First-principles data

Task: estimate the LDA result for a bilayer of WSSe (Se-W-S from the bottom) on MoSSe (Se-Mo-S from the bottom) in AbA AbA stacking (sites lettered from the bottom, anions in capitals, strained to a common lattice) (remark: not checked against measurements).
Answer: relative energy with respect to AbA BcB stacking 64.14 meV per unit cell, d_int (distance between the layers' facing atomic planes) 3.717 Å and out-of-plane potential difference (top minus bottom, in vacuum) -1336.2 mV

Task: estimate the optB86b-vdW result for a bilayer of H-WSTe (S-W-Te from the bottom) on MoSe2 midway between AbA BcB and AbA CaC stacking (sites lettered from the bottom, anions in capitals, strained to a common lattice) (remark: not checked against measurements; sensitive to the choice of valence shells).
Answer: relative energy with respect to AbA BcB stacking 20.68 meV per unit cell and d_int (distance between the layers' facing atomic planes) 3.180 Å

Q: What does LDA give for bilayer MoSe2 (0° twist, halfway between AbA BcB and AbA CaC) (at +1% biaxial strain, sites lettered from the bottom, anions in capitals) (remark: not checked against measurements)?
A: The relative energy with respect to AbA BcB stacking is 21.60 meV per unit cell and the d_int (distance between the layers' facing atomic planes) is 3.164 Å.

Task: estimate the rev-vdW-DF2 result for a parallel bilayer of H-MoTe2 in AbA AbA stacking (at +1% biaxial strain, sites lettered from the bottom, anions in capitals) (remark: not checked against measurements; sensitive to the choice of valence shells).
Answer: relative energy with respect to AbA BcB stacking 96.08 meV per unit cell and d_int (distance between the layers' facing atomic planes) 4.169 Å